According to optB88-vdW, half-Heusler GeInLi (space group F-43m, cubic) has a mean density of states in a window of roughly ±0.2 eV centred on EF of 0.057 states/eV per atom, a GH of 29.80 GPa, a polycrystalline Young's modulus (Hill) of 71.47 GPa, an elastic stiffness coefficient c11 of 75.43 GPa, an elastic stiffness coefficient c12 of 21.67 GPa and an elastic stiffness coefficient c44 of 31.93 GPa.